formula, symmetry, case, functional, remark, result
Cu_Mo at the (112)[1-10] symmetric tilt grain boundary in C11b MoSi2, -, area per solute atom of 0.82 nm², DFT (r2SCAN), not checked against measurements, "minimum segregation energy over all sites, relative to a substitutional site in bulk MoSi2 (negative if bound) -0.65 eV"
the reaction CH3NH2* → CH3NH* + H* on Ru(10-15), -, -, rev-vdW-DF2, -, "d_TS(N-H), breaking bond 1.43 Å; magnitude of the TS imaginary frequency with the slab atoms held fixed 1159 cm⁻¹; net atomic Bader charges summed over the adsorbate in the transition state -0.11 e; ZPE correction to E_a,fwd -0.18 eV"
BH2Cl on Co(0001), -, -, r²SCAN+rVV10//rev-vdW-DF2, the same calculation in rev-vdW-DF2 missed its lab check on binding energies, "harmonic-oscillator adsorption free energy at 10 Pa, 200 °C -0.94 eV; harmonic-oscillator adsorption free energy at 10 Pa, 300 °C -0.68 eV; harmonic-oscillator adsorption free energy at 10 Pa, 400 °C -0.43 eV"
lutetium-doped wurtzite AlN (16.7% of cation sites), -, "(0001) film, +3% biaxial strain, one Al40Lu8N48 SQS", DFT (PBEsol), the same calculation in r2SCAN+rVV10 missed its lab check, thickness-mode electromechanical coupling coefficient kt² 24.6 %
a free-standing (101) film of 6 cation layers cut from rutile (P42/mnm) TiO2, -, "2×1 cell, with 5 HF taken up on each face per 50 Å² cell", PBEsol on r²SCAN+rVV10 geometries, not checked against measurements; some molecules are loosely bound and turn easily; sensitive to the arrangement of H, absolute difference in E_vac between the top and bottom surfaces 0.00 eV
NbC, No. 225, W(i), RPBE on r²SCAN geometries, not checked against measurements; the ideal crystal is unstable in this method, E_sol(W) vs. bulk W 9.87 eV
amorphous InGaZnO4 with 6.9 OH per nm², -, "surface Ga atom (bonded to 3 O, and to O of the adsorbate; 1.3 Å below the adsorbate-free surface's top heavy atom) beside intact adsorbed O3, coverage 0.86 per nm²", PBEsol ΔSCF on r²SCAN+rVV10 geometries, "its lab check passed, but had no case like this; one small patch, and a learned potential made the glass; the surface is metastable, as it has a lower form; its calibration, in a metal, may not carry over; a bond of the surface opens", "E_B(Ga 2p3/2) (adsorbate-free surface E_vac = 0, calibrated to one experimental line) 1121.94 eV"
*Ta(NH)Br2 + *H → *Ta(NH)Br + *HBr step over N-terminated ε-phase TaN(10-11), -, -, RPBE//rev-vdW-DF2, this method puts whole depositions too far uphill, ΔE_r (each adsorbed species calculated separately) 2.37 eV